the aqueous conversion of [Pt(SO4)(OH)2(H2O)3] (octahedral, singlet, ligand bound by 1 sulfuryl O) to [Pt(HSO4)(OH)3(H2O)2] (octahedral, singlet, ligand bound by 1 sulfuryl O, protonated at sulfuryl O), balanced by liquid water; ligand, in any protonation state: sulfate; PBE0-D3(BJ)/SMD//B3LYP-D4 with no outer waters (remark: not checked against measurements); ΔG⦵ at 25 °C: 4.1 kJ mol⁻¹
aqueous conversion of [VO(C6H6O7)(OH)(H2O)] (distorted octahedral, singlet, ligand bound by 1 alcohol O and 2 carboxyl O, protonated at carboxyl O ×2) to [VO(C6H7O7)(OH)2] (octahedral, singlet, ligand bound by 1 alcohol OH and 2 carboxyl O, protonated at carboxyl O ×2 and coordinated alcohol O), balanced by liquid water; ligand, in any protonation state: citrate; LC-ωPBE-D3(BJ)/SMD//B3LYP-D4 with no outer waters (remark: not checked against measurements); ΔG⦵ at 25 °C: 6.7 kJ mol⁻¹
the aqueous conversion of [La(C4H5O6)(H2O)8]²⁺ (tricapped trigonal prismatic, singlet, ligand bound by 1 carboxyl O, protonated at alcohol O ×2 and carboxyl O) to [La(C4H5O6)(H2O)7]²⁺ (square antiprismatic, singlet, ligand bound by 1 carboxyl O, protonated at alcohol O ×2 and carboxyl O), balanced by liquid water; ligand, in any protonation state: L-tartrate; ωB97M-V/SMD//B3LYP-D4 with 12 explicit outer waters and a learned potential's vibrations (remark: not checked against measurements; unsure by about 10 kJ/mol); ΔG⦵ at 25 °C: 5.0 kJ mol⁻¹
aqueous conversion of [Hf(C5H9NO2)(OH)4(H2O)] (octahedral, singlet, ligand bound by 1 carboxyl O, protonated at amine N) to [Hf(C5H8NO2)(OH)3(H2O)] (octahedral, singlet, ligand bound by 1 amine N and 1 carboxyl O), balanced by liquid water; ligand, in any protonation state: L-prolinate; PBE0-D3(BJ)/SMD//B3LYP-D4 with no outer waters (remark: not checked against measurements); ΔG⦵ at 25 °C: -12.5 kJ mol⁻¹
aqueous conversion of [Mg(C4H5O6)(H2O)5]⁺ (octahedral, singlet, ligand bound by 1 carboxyl O, protonated at alcohol O ×2 and carboxyl O) to [Mg(C4H5O6)(H2O)3]⁺ (octahedral, singlet, ligand bound by 1 alcohol OH and 2 carboxyl O, protonated at alcohol O, carboxyl O and coordinated alcohol O), balanced by liquid water; ligand, in any protonation state: L-tartrate; LC-ωPBE-D3(BJ)/SMD//B3LYP-D4 with no outer waters (remark: not checked against measurements); ΔG⦵ at 25 °C: -6.2 kJ mol⁻¹
aqueous conversion of [Ba(C3H2O4)(H2O)6] (dodecahedral, singlet, ligand bound by 2 carboxyl O) to [Ba(C3H2O4)(H2O)6] (square antiprismatic, singlet, ligand bound by 2 carboxyl O), ligand, in any protonation state: malonate; ωB97M-V/SMD//B3LYP-D4 with 12 explicit outer waters and a learned potential's vibrations (remark: not checked against measurements; unsure by about 10 kJ/mol); ΔG⦵ at 25 °C: 10.0 kJ mol⁻¹
aqueous conversion of [Ti(NH3)(H2O)6]⁴⁺ (capped trigonal prismatic, singlet) to [Ti(NH3)(H2O)7]⁴⁺ (square antiprismatic, singlet), water in the balanced reaction taken as liquid; r2SCAN-D4/SMD//B3LYP-D4 with no outer waters (remark: not checked against measurements); ΔG⦵ at 25 °C: 2.6 kJ mol⁻¹
the aqueous conversion of [Sc(H3SiO4)2(H2O)4]⁺ (octahedral, singlet, ligand bound by 2 O, protonated at O ×6) to [Sc(H3SiO4)2(H2O)5]⁺ (pentagonal bipyramidal, singlet, ligand bound by 2 O, protonated at O ×6), balanced by liquid water; ligand, in any protonation state: silicate; ωB97M-V/SMD//B3LYP-D4 with no outer waters (remark: not checked against measurements); ΔG⦵ at 25 °C: 17.5 kJ mol⁻¹
aqueous conversion of [Pd(C2H3O2)2(H2O)2] (square planar, singlet, ligand bound by 2 carboxyl O) to [Pd(C2H3O2)2(H2O)] (square planar, singlet, ligand bound by 3 carboxyl O), balanced by liquid water; ligand, in any protonation state: acetate; LC-ωPBE-D3(BJ)/SMD//B3LYP-D4 with no outer waters (remark: not checked against measurements); ΔG⦵ at 25 °C: 14.8 kJ mol⁻¹
aqueous conversion of [Ga(C8H4O4)(H2O)4]⁺ (octahedral, singlet, ligand bound by 2 carboxyl O) to [Ga(C8H5O4)(OH)(H2O)3]⁺ (trigonal bipyramidal, singlet, ligand bound by 1 carboxyl O, protonated at carboxyl O), balanced by liquid water; ligand, in any protonation state: phthalate; LC-ωPBE-D3(BJ)/SMD//B3LYP-D4 with no outer waters (remark: not checked against measurements); ΔG⦵ at 25 °C: 15.8 kJ mol⁻¹
aqueous conversion of [Ce(C6H5O7)(OH)(H2O)4]⁻ (distorted dodecahedral, doublet, ligand bound by 1 alcohol OH and 2 carboxyl O, protonated at coordinated alcohol O) to [Ce(C6H5O7)(OH)(H2O)3]⁻ (pentagonal bipyramidal, doublet, ligand bound by 1 alcohol OH and 2 carboxyl O, protonated at coordinated alcohol O), balanced by liquid water; ligand, in any protonation state: citrate; ωB97M-V/SMD//B3LYP-D4 with no outer waters (remark: not checked against measurements); ΔG⦵ at 25 °C: -7.7 kJ mol⁻¹
aqueous conversion of [Ag(C10H12N2O8)(H2O)]³⁻ (roughly trigonal bipyramidal, singlet, ligand bound by 2 amine N and 2 carboxyl O) to [Ag(C10H12N2O8)]³⁻ (trigonal prismatic, singlet, ligand bound by 2 amine N and 4 carboxyl O), balanced by liquid water; ligand, in any protonation state: ethylenediaminetetraacetate; PBE0-D3(BJ)/SMD//B3LYP-D4 with no outer waters (remark: not checked against measurements); ΔG⦵ at 25 °C: -3.5 kJ mol⁻¹
the aqueous conversion of [Ca(C6H5O7)(OH)(H2O)3]²⁻ (capped octahedral, singlet, ligand bound by 1 alcohol OH and 2 carboxyl O, protonated at coordinated alcohol O) to [Ca(C6H5O7)(OH)(H2O)3]²⁻ (capped trigonal prismatic, singlet, ligand bound by 1 alcohol OH and 2 carboxyl O, protonated at coordinated alcohol O), ligand, in any protonation state: citrate; ωB97M-V/SMD//B3LYP-D4 with 12 explicit outer waters and a learned potential's vibrations (remark: not checked against measurements; unsure by about 10 kJ/mol); ΔG⦵ at 25 °C: 19.0 kJ mol⁻¹
the aqueous conversion of [Co(C6H4O7)(H2O)3]⁻ (octahedral, singlet, ligand bound by 1 alcohol O and 2 carboxyl O) to [Co(C6H5O7)(OH)(H2O)2]⁻ (octahedral, quintet, ligand bound by 1 alcohol O and 2 carboxyl O, protonated at carboxyl O), balanced by liquid water; ligand, in any protonation state: citrate; PBE0-D3(BJ)/SMD//B3LYP-D4 with no outer waters (remark: not checked against measurements); ΔG⦵ at 25 °C: -7.4 kJ mol⁻¹
aqueous conversion of [Fe(H3SiO4)2(H2O)4] (octahedral, quintet, ligand bound by 2 O, protonated at O ×6) to [Fe(H3SiO4)2(H2O)3] (trigonal bipyramidal, quintet, ligand bound by 2 O, protonated at O ×6), balanced by liquid water; ligand, in any protonation state: silicate; ωB97M-V/SMD//B3LYP-D4 with 12 explicit outer waters and a learned potential's vibrations (remark: not checked against measurements; unsure by about 10 kJ/mol); ΔG⦵ at 25 °C: 10.0 kJ mol⁻¹
aqueous conversion of [Hg(NO3)(OH)(H2O)3] (square pyramidal, singlet, ligand bound by 1 O) to [Hg(NO3)(OH)(H2O)2] (seesaw, singlet, ligand bound by 1 O), balanced by liquid water; ligand, in any protonation state: nitrate; ωB97M-V/SMD//B3LYP-D4 with 12 explicit outer waters and a learned potential's vibrations (remark: not checked against measurements; unsure by about 10 kJ/mol); ΔG⦵ at 25 °C: 11.0 kJ mol⁻¹
aqueous conversion of [Ba(NH3)(H2O)8]²⁺ (capped square antiprismatic, singlet) to [Ba(NH3)(H2O)7]²⁺ (dodecahedral, singlet), water in the balanced reaction taken as liquid; r2SCAN-D4/SMD//B3LYP-D4 with no outer waters (remark: not checked against measurements); ΔG⦵ at 25 °C: -4.0 kJ mol⁻¹
aqueous conversion of [Fe(NO3)(OH)(H2O)4] (octahedral, quintet, ligand bound by 1 O) to [Fe(NO3)(OH)(H2O)3] (octahedral, quintet, ligand bound by 2 O), balanced by liquid water; ligand, in any protonation state: nitrate; ωB97M-V/SMD//B3LYP-D4 with no outer waters (remark: not checked against measurements); ΔG⦵ at 25 °C: -9.9 kJ mol⁻¹
aqueous conversion of [NiF(H2O)5]²⁺ (octahedral, doublet) to [Ni(HF)(OH)(H2O)4]²⁺ (octahedral, quartet), water in the balanced reaction taken as liquid; PBE0-D3(BJ)/SMD//B3LYP-D4 with no outer waters (remark: not checked against measurements); ΔG⦵ at 25 °C: 7.9 kJ mol⁻¹
aqueous conversion of [Ca(C2H4NO2)(OH)(H2O)5] (capped trigonal prismatic, singlet, ligand bound by 1 carboxyl O) to [Ca(C2H4NO2)(OH)(H2O)4] (capped trigonal prismatic, singlet, ligand bound by 1 amine N and 1 carboxyl O), balanced by liquid water; ligand, in any protonation state: glycinate; LC-ωPBE-D3(BJ)/SMD//B3LYP-D4 with no outer waters (remark: not checked against measurements); ΔG⦵ at 25 °C: -9.8 kJ mol⁻¹
aqueous conversion of [Sn(C10H12N2O8)(H2O)2] (square antiprismatic, singlet, ligand bound by 2 amine N and 4 carboxyl O) to [Sn(C10H12N2O8)(H2O)] (pentagonal bipyramidal, singlet, ligand bound by 2 amine N and 4 carboxyl O), balanced by liquid water; ligand, in any protonation state: ethylenediaminetetraacetate; ωB97M-V/SMD//B3LYP-D4 with no outer waters (remark: not checked against measurements); ΔG⦵ at 25 °C: -19.4 kJ mol⁻¹
aqueous conversion of [Pt(SO4)(OH)(H2O)2]⁻ (square planar, singlet, ligand bound by 1 sulfuryl O) to [Pt(SO4)(OH)(H2O)]⁻ (square planar, singlet, ligand bound by 2 sulfuryl O), balanced by liquid water; ligand, in any protonation state: sulfate; ωB97M-V/SMD//B3LYP-D4 with no outer waters (remark: not checked against measurements); ΔG⦵ at 25 °C: 9.7 kJ mol⁻¹
the aqueous conversion of [CeF3(H2O)4] (distorted pentagonal bipyramidal, doublet) to [CeF3(H2O)3] (octahedral, doublet), balanced by liquid water; PBE0-D3(BJ)/SMD//B3LYP-D4 with no outer waters (remark: not checked against measurements); ΔG⦵ at 25 °C: -8.4 kJ mol⁻¹
aqueous conversion of [Cu(C5H7O2)2(H2O)2] (octahedral, doublet, ligand bound by 4 carbonyl O) to [Cu(C5H7O2)2(H2O)] (square pyramidal, doublet, ligand bound by 4 carbonyl O), balanced by liquid water; ligand, in any protonation state: acetylacetonate; LC-ωPBE-D3(BJ)/SMD//B3LYP-D4 with no outer waters (remark: not checked against measurements); ΔG⦵ at 25 °C: -11.0 kJ mol⁻¹